Calculated properties

Formula	Functional	Remark	Reaction energy E_rxn, non-interacting separate adsorbates [eV]
RuO(CH2CHCHCH2)(ads) → Ru(CH2CHCHCH2)(ads) + O(ads) on the Ru(10-15) surface	r2SCAN+rVV10//rev-vdW-DF2	this method puts whole depositions too far uphill; a bond is so stretched that an adsorbate may be little more than its pieces	-0.50